DFT results

a single Cu adatom on Al(111) with Ru in a quarter of its top layer
functional: r2SCAN+rVV10
remark: the adatom is metastable, as it's lower once it enters or rearranges the surface; the adatom is partly embedded, or the surface buckles under it; the added element's arrangement is assumed
energy change on exchange with a surface atom: -0.079 eV